DFT results

slab model of the antipolar orthorhombic Pbca HfO$_{2}$ (001) surface (free-standing, 2 cation layers), indexing cell: 10.0 × 5.2 × 5.0 Å, adsorbates: none
functional: r²SCAN+rVV10
remark: not checked against measurements; the film left that phase as it relaxed, and what it became depends on the search
mean cation Bader charge in cation layer 1 (counted from the surface, mean of both faces): 2.58 e

the gas-phase reaction InEt2(hmds) + NH3 → InEt(NH2)(hmds) + C2H6, hmds: bis(trimethylsilyl)amido
functional: ωB97M(2)//PBE0-D3(BJ)
remark: not checked against measurements
reaction enthalpy at 298 K: -40.3 kJ/mol

Mn on Mo's site in free-standing monolayer 2H-MoTe2
functional: r²SCAN+rVV10
remark: such values missed their lab check
transition level above valence band (-1/-2): 1.59 eV
transition level below conduction band (-1/-2): -0.42 eV
transition level relative to the vacuum level (-1/-2): -3.49 eV

rhombohedral YOF (space group R-3m), interstitial Mg
functional: DD-RSH-CAM
remark: this charge state isn't settled
distance from the Mg atom to its nearest neighbour, O (charge +2): 2.06 Å
distance from the Mg atom to its nearest neighbour, O (charge 0): 2.06 Å

extra Na atom in OSG (SiCOH) with a CH3:Si ratio of 1:3, charge state +1, E$_{F}$ at midgap, averaged over the lowest-energy site of each cell
functional: DD-PBE0 on r²SCAN geometries
remark: not checked against measurements; the glass is a bond-switching model
solution energy (against a free Na atom): -2.98 eV

gas-phase reaction HfCpF3 → HfCpF2 + F
functional: r²SCAN-D4//PBE0-D3(BJ)
remark: not checked against measurements
bond dissociation enthalpy at 298 K: 647.6 kJ/mol

In-Ga-Zn oxide (amorphous, 1:3:6 metal atomic ratio), O atom (bonded to 3 Ga; 3.43 Å from the defect) at interstitial H (charge -1; as a hydroxyl; nearest metals Zn at 2.5 Å, Ga at 2.5 Å, In at 2.6 Å, Zn at 2.6 Å and Zn at 2.9 Å)
functional: LAK on r²SCAN geometries
remark: such values missed their lab check; a learned potential made the glass; metals trap two of the electrons, and in HSE06 such forms are almost never as stable as charge +1; includes a lasting rearrangement of the glass
quadrupole coupling C_Q of ¹⁷O: 5.26 MHz

Nb(N(CH$_{3}$)$_{2}$)* → Nb* + N(CH$_{3}$)$_{2}$* on the Si-terminated NbSi$_{2}$(10$\bar{1}$2) surface
functional: r²SCAN+rVV10//rev-vdW-DF2
remark: this method puts whole depositions too far uphill; the surface itself rearranges
reaction energy (each species adsorbed separately): -0.04 eV